1. TaN (P-6m2), cleavage through a sheet of P on N sites in the (10-10) plane, WC-type structure, 2.95 P per nm² or 1 per 4 primitive cells of the plane, neutral cell, cut between atomic planes 1.70 Å apart, with N outermost on one side and Ta on the other: r2SCAN+rVV10 on r2SCAN geometries (remark: not checked against measurements; r2SCAN probably overstates the clean faces' magnetism; the guest affects this cut only indirectly) change in the rigid work of separation per P atom (from the pure crystal's) -1.00 eV, peak traction (in rigid separation, estimated at r2SCAN's peak opening) 61.7 GPa, relative change in the peak traction (from the pure crystal's, estimated at r2SCAN's peak opening) -5.1 %
2. α-cristobalite SiO2(101) with 4.9 single silanols per nm², reaction O-Zr(NEtMe)3* + NH2 → O-Zr(NEtMe)2(NMeCHMe)* + NH3 (hydrogen abstraction by a radical; following O-H* + Zr(NEtMe)4 → O-Zr(NEtMe)3* + HNEtMe; the grafted Zr is bonded to one O and one OH of the surface), 1.63 nm² cell: RPBE//r2SCAN+rVV10 (remark: not checked against measurements; depends by tenths of an eV on whether the radical is hydrogen-bonded; depends on whether the radical takes a hydrogen bond; the saddle may be that of another motion) activation barrier (from the adsorbed state) 0.00 eV, transition-state energy (relative to the separated reactants) -0.13 eV, reverse barrier (from the adsorbed products) 0.81 eV, overall barrier (largest rise from any state to a later one, desorption included) 0.00 eV
3. clean β-Si3N4(0001) surface, Ge atom (bonded to 4 H) of intact adsorbed GeH4, coverage = 0.67/nm2: r2SCAN+rVV10 (remark: the surface is metastable, as it has a lower form; at best metastable, as a reacted form is lower) shortest bond length Ge-H 1.50 Å, longest bond length Ge-H 1.64 Å, height above the adsorbate-free surface's top heavy atom 1.9 Å
4. a single Ni adatom on Pd(111): RPBE (remark: the same calculation in r2SCAN+rVV10 missed its lab check on barriers; the slab's magnetism may be an artefact) hopping diffusion barrier in the easiest direction 0.134 eV
5. Ru diffusion along the coincidence interface of Cu(111) with Ti-terminated TiN(111), matched at 4:3 surface cells, rotated by 30°, TiN strained by -2.4% and -2.4%: r2SCAN (remark: this method missed its lab check; an idealized interface) energy of the substitutional Ru above the most stable state of Ru there 0.00 eV, energy of the pair of substitutional Ru and a vacancy on Cu sites above the most stable state of Ru there 0.95 eV
6. amorphous mixed oxide of indium, gallium and zinc in the atomic proportions 2:3:1, O atom (bonded to 1 In and 2 Ga at 1.82 to 2.12 Å), pristine structure from quench run 5: HSE06 on r2SCAN geometries (remark: such values missed their lab check; a learned potential made the glass) quadrupole coupling C_Q of ¹⁷O 5.47 MHz
7. reaction ZrCpCl3* + SiH3* → ZrCpCl2* + SiH3Cl* on Si-terminated ZrSi2(021) (axes c < a < b): optB88-vdW//rev-vdW-DF2 (remark: this method puts whole depositions too far uphill) reaction energy (each species adsorbed separately) 0.56 eV
8. cubic C (Fd-3m), interstitial Li at the intrinsic stacking fault on (111), net charge +1 e: r2SCAN (VASP) Bader charge of Li (on the lowest site in the fault) 0.8 e, shortest Li-C distance (on the lowest site in the fault) 1.721 Å, Bader charge of Li (far from the fault) 0.8 e, shortest Li-C distance (far from the fault) 1.628 Å